Simulation summary

1. the reactant complex of the gas-phase protolysis MoO2I2 + HN(CH3)2 → MoO2(N(CH3)2)I + HI, singlet: ωB97X-D3(BJ) Mo-I internuclear distance for the bond broken in going from reactants to products 2.70 Å, Mo-I MBO (bond broken on reaction) 0.96, H-N internuclear distance for the bond broken in going from reactants to products 1.02 Å, H-N MBO (bond broken on reaction) 0.94, Mo-N internuclear distance for the bond formed in going from reactants to products 2.29 Å, bond order (Mayer) of the Mo–N bond formed on going from reactants to products 0.45